r²SCAN run on MgGaF5 (P-1), (001) surface finished: surface energy = 0.42 J/m2
r2SCAN+rVV10 run on orthorhombic Bi2GeO5(311) slab (Cmc2_1, No. 36) finished: surface energy = 0.96 J/m2
r2SCAN+rVV10 run on chalcopyrite CuInSe2 (I-42d), (101) surface finished: surface energy = 0.58 J/m2
r²SCAN run on CoPd2 (Immm), (013) surface finished: surface energy = 1.50 J/m2
r2SCAN+rVV10 run on orthorhombic Ni-Pd compound Ni4Pd5(012) slab (Immm, No. 71) finished: surface energy = 2.13 J/m2
r2SCAN+rVV10 run on tetragonal Cu2MgSiTe4(102) slab (I-42m, No. 121) finished: surface energy = 0.52 J/m2
r²SCAN run on tetragonal Y-Mn-Pd compound YMn2Pd9(111) slab (P4/mmm, No. 123) finished: surface energy = 1.64 J/m2
r²SCAN run on NbW2Mo8 (C2/m), (31-1) surface finished: surface energy = 3.46 J/m2
r2SCAN+rVV10 run on monoclinic LuTa3O9 (lutetium tantalum oxide) (P2_1/m, No. 11), (102) surface plane finished: surface energy = 1.30 J/m2
r2SCAN+rVV10 run on Sb2TeS2 (C2/m), (101) surface finished: surface energy = 0.23 J/m2
r²SCAN run on hexagonal Ta2Fe3Ge (tantalum iron germanide) (P6_3/mmc, No. 194), (10-11) surface plane finished: surface energy = 2.72 J/m2
r²SCAN run on monoclinic Na4SnO3 (sodium tin oxide) (Cc, No. 9), (15-1) surface plane finished: surface energy = 0.59 J/m2
r²SCAN run on rhombohedral Sr6ScAl(BO3)6(02-21) slab (R-3, No. 148) finished: surface energy = 1.05 J/m2
r²SCAN run on cubic ordered Ga0.25Al0.75P(331) slab (P-43m, No. 215) (remark: may be polar) finished: surface energy = 1.28 J/m2
r²SCAN run on ScZr5N4 (C2/m), (401) surface finished: surface energy = 1.99 J/m2
r²SCAN run on rhombohedral SmMo6S8 (samarium molybdenum sulfide) (R-3, No. 148), (11-20) surface plane finished: surface energy = 0.59 J/m2
r²SCAN run on cubic Y2MgTe4 (yttrium magnesium telluride) (Fd-3m, No. 227), (100) surface plane finished: surface energy = 0.48 J/m2
r²SCAN run on CdMoN2 (P63/mmc), (11-28) surface finished: surface energy = 1.14 J/m2
r2SCAN+rVV10 run on tetragonal Sn4S5 (tin sulfide) (I4/m, No. 87), (301) surface plane finished: surface energy = 0.29 J/m2
r²SCAN run on orthorhombic BaHg2O3 (barium mercury oxide) (Immm, No. 71), (110) surface plane (remark: perhaps lowered by a distortion) finished: surface energy = 0.72 J/m2
r²SCAN run on NdMgGa (P-62m), (21-31) surface finished: surface energy = 1.16 J/m2
r²SCAN run on orthorhombic Sc-Pd compound Sc6Pd5(100) slab (Immm, No. 71) finished: surface energy = 1.27 J/m2
r²SCAN run on tetragonal Cd5Al2Te8 (cadmium aluminum telluride) (I-4m2, No. 119), (100) surface plane finished: surface energy = 0.27 J/m2
r2SCAN+rVV10 run on rhombohedral In2BiTe (indium bismuth telluride) (R-3m, No. 166), (01-12) surface plane finished: surface energy = 0.61 J/m2